At the r2SCAN+U level, rhombohedral Co₃Y₄IO₁₄ (space group R3̄m, No. 166) shows a calculated least direct gap of 0.80 eV. At the r2SCAN meta-GGA level, rhombohedral ordered AgThNTe₀.₅Se₀.₅ (space group R3m, No. 160) shows a bulk modulus of 94 GPa. At the r2SCAN meta-GGA level, the (110) cubic Ra₄NaB₃N₆ surface (space group Im3̄m, No. 229) (remark: may be polar) shows a surface energy of 0.87 J/m2. At the r2SCAN meta-GGA level, monoclinic ZrRhAlO₅ (space group Cc, No. 9) shows a calculated band gap of 1.59 eV. At the derived from r2SCAN and from AFQMC on cohesion (with the RPA's size correction) level, orthorhombic BeSiN₂ shows a cohesive energy by AFQMC per volume of 0.71 eV/Å³. At the r2SCAN+rVV10 level, triclinic TaRuO₅ (space group P1̄, No. 2) shows a calculated least direct gap of 0.44 eV. At the r2SCAN+U level, triclinic Y₂CoS₂O₁₄Te₂ (space group P1̄, No. 2) shows a density of 4.52 g/cm³ and an energy above competing phases of -27 meV/atom. According to HSE06 hybrid DFT, rhombohedral CrYO₃ (space group R3c, No. 161) has a mean altermagnetic splitting in HSE06 of 0.027 eV. At the r2SCAN meta-GGA level, NbWMn4 (space group F-43m) shows a net magnetic moment of 0.00 μB/atom. At the r2SCAN+U level, the (101̄1) rhombohedral V₉Ti₃MgO₁₆ surface (space group R3̄m, No. 166) (remark: may be polar) shows a surface energy of 1.71 J/m2. According to r2SCAN+rVV10, monoclinic Ta₂AuCuSe₅ (space group Pm, No. 6) has a formation energy of -0.59 eV/atom. According to r2SCAN+rVV10, orthorhombic Mg₃Rb₂GeP₄ (space group C222, No. 21) has a formation energy of -0.65 eV/atom. At the r2SCAN+U level, monoclinic TiInO₃ (space group P2₁/c, No. 14) shows a calculated least direct gap of 2.34 eV. According to r2SCAN meta-GGA, orthorhombic CuY₃O₅ (space group Pbam, No. 55) has a formation energy of -3.19 eV/atom. According to r2SCAN meta-GGA, In2Ge3N4 (space group P21/m) has a formation energy of -0.09 eV/atom. According to r2SCAN meta-GGA, VCrAl (space group P3m1) has a formation energy of -0.17 eV/atom. At the r2SCAN meta-GGA level, tetragonal Co₂YLuC₂ (space group P4₂/mcm, No. 132) shows a bulk modulus of 140 GPa. According to r2SCAN+rVV10, TiIr2O7 (space group P2) has a formation energy of -1.57 eV/atom. At the r2SCAN meta-GGA level, Tm2S3 (space group Ia-3) shows a formation energy of -2.41 eV/atom. At the r2SCAN meta-GGA level, cubic RuFeSc₂ (space group Fm3̄m, No. 225) shows a density of 6.17 g/cm³, an energy above competing phases of 159 meV/atom, a cohesive energy of 5.01 eV/atom and a states at Fermi level of 0.62 per eV per atom. According to r2SCAN meta-GGA, monoclinic Hf₃GaN₅ (space group Pm, No. 6) has a density of 9.76 g/cm³, an energy above competing phases of 31 meV/atom, a cohesive energy of 6.67 eV/atom and a states at Fermi level of 0.04 per eV per atom. According to r2SCAN meta-GGA, Cs2EuO2 (space group Pbcn) has a formation energy of -1.84 eV/atom. At the r2SCAN+rVV10 level, monoclinic MgSmBa₂N₃ (space group C2/m, No. 12) (remark: 4f moments left out) shows a net magnetic moment of 0.00 μB/atom. According to r2SCAN+rVV10, Ru2AgP3 (space group Pnma) has a net magnetic moment of 0.00 μB/atom.